Computed values

When USeAs (P4/nmm) is calculated with PET-OMat-S (machine-learned potential), the frequency of the lowest Γ-point optical mode (negative values denote imaginary frequencies) is 61.70 cm^-1.
When Zr3CuN (Cmcm) is calculated with PET-MAD-S 1.6 (machine-learned potential), the frequency of the lowest Γ-point optical mode (negative values denote imaginary frequencies) is 88.84 cm^-1.
We ran HISS on Ag₂CuIn₂ (I4/mmm) and found that its frequency of the lowest Γ-point optical mode (negative values denote imaginary frequencies) is 34.00 cm^-1.
When LaPdGeN (P4/nmm) is calculated with PET-OMat-S (machine-learned potential), the frequency of the lowest Γ-point optical mode (negative values denote imaginary frequencies) is 84.71 cm^-1.
We ran MACE-MPA-0 (machine-learned potential) on Ta₃Ni₂ (I4/mmm) and found that its frequency of the lowest Γ-point optical mode (negative values denote imaginary frequencies) is 85.76 cm^-1.
We ran MACE-MPA-0+D3(BJ) (machine-learned potential) on Ba₃Ga₃Si₂SbO₁₄ (P321) and found that its frequency of the lowest Γ-point optical mode (negative values denote imaginary frequencies) is 75.70 cm^-1.
We ran PET-OMat-S (machine-learned potential) on CrNb₂CN₂ (I4/mmm) and found that its frequency of the lowest Γ-point optical mode (negative values denote imaginary frequencies) is -131.1 cm^-1.
When ScNb₂O₆ (P2₁) is calculated with MACE-MPA-0 (machine-learned potential), the frequency of the lowest Γ-point optical mode (negative values denote imaginary frequencies) is 10.31 cm^-1.
When MnPd₃Ni₄ (I4/mmm) is calculated with PET-OMat-S (machine-learned potential), the frequency of the lowest Γ-point optical mode (negative values denote imaginary frequencies) is 113.9 cm^-1.
When Ti₂AlSi₂ (Immm) is calculated with DFT-PBEsol, the frequency of the lowest Γ-point optical mode (negative values denote imaginary frequencies) is 140.7 cm^-1.
We ran HISS+SOC on CdTaNO₂ (P4mm) and found that its frequency of the lowest Γ-point optical mode (negative values denote imaginary frequencies) is -82.04 cm^-1.
We ran MACE-MPA-0 (machine-learned potential) on MgZr7 (Immm) and found that its frequency of the lowest Γ-point optical mode (negative values denote imaginary frequencies) is 41.32 cm^-1.
When Bi₂LaAlO₆ (P4/mmm) is calculated with SevenNet-0 (machine-learned potential), the frequency of the lowest Γ-point optical mode (negative values denote imaginary frequencies) is -303.0 cm^-1.
We ran MACE-MPA-0 (machine-learned potential) on Sr₂Ni₄GeP₃ (Amm2) and found that its frequency of the lowest Γ-point optical mode (negative values denote imaginary frequencies) is 89.41 cm^-1.
We ran DFT-PBEsol on CoPd4Zn (P4/mmm) and found that its frequency of the lowest Γ-point optical mode (negative values denote imaginary frequencies) is 86.53 cm^-1.
When AgAl₂Se₄ (P4̄2m) is calculated with hybrid DFT (HSE06), the frequency of the lowest Γ-point optical mode (negative values denote imaginary frequencies) is 54.10 cm^-1.
When B₃AlN₂As₂ (Pm) is calculated with PET-MAD-S 1.6 (machine-learned potential), the frequency of the lowest Γ-point optical mode (negative values denote imaginary frequencies) is -274.0 cm^-1.
We ran SevenNet-l3i5 (machine-learned potential) on RbYIn2I6 (R3) (remark: doubtful: it relaxed to a cell whose proportions differ from the given one's by over 8%) and found that its frequency of the lowest Γ-point optical mode (negative values denote imaginary frequencies) is 18.31 cm^-1.
When Nb7Ge (Pm-3) is calculated with DFT-PBEsol, the frequency of the lowest Γ-point optical mode (negative values denote imaginary frequencies) is 122.7 cm^-1.
We ran DFT-PBEsol on antiperovskite La3InN (Pm-3m) (+1.5% biaxial strain in the (001) plane) and found that its frequency of the lowest Γ-point optical mode (negative values denote imaginary frequencies) is 77.36 cm^-1.
When IrSbTe (P2₁/c) is calculated with PET-MAD-S 1.6 (machine-learned potential), the frequency of the lowest Γ-point optical mode (negative values denote imaginary frequencies) is 79.26 cm^-1.
We ran MACE-MPA-0 (machine-learned potential) on HfTa₅C₃Ge₃ (P3m1) and found that its frequency of the lowest Γ-point optical mode (negative values denote imaginary frequencies) is -36.10 cm^-1.
We ran PET-OMat-S (machine-learned potential) on Ga₄Sb₄P₅As₃ (Pmm2) and found that its frequency of the lowest Γ-point optical mode (negative values denote imaginary frequencies) is -31.97 cm^-1.
When AgW₃ (Fm3̄m) (fixed FeW₃ cell) is calculated with PET-OMat-S (machine-learned potential), the frequency of the lowest Γ-point optical mode (negative values denote imaginary frequencies) is 133.4 cm^-1.